Calculated properties

r2SCAN on HSE06 geometries predicts that the manganese-arsenic pair (MnGa–AsN) in hexagonal GaN (charge +1, spin 3/2, about Cs symmetry, nucleus: Ga with 4 N at 1.91 to 1.97 Å, 2.84 Å from the atom with the most spin, mean of 2 alike) has a quadrupole coupling eQVzz/h of ⁶⁹Ga of -15.0 MHz and a net spin on the atom (in its Voronoi cell) of 0.005 electrons.